Simulation summary

With r²SCAN, we obtain for the Σ85 (760)[001] symmetric tilt grain boundary in fcc Ir (remark: a lower structure may exist) a shortest iridium-iridium distance of 2.49 Å.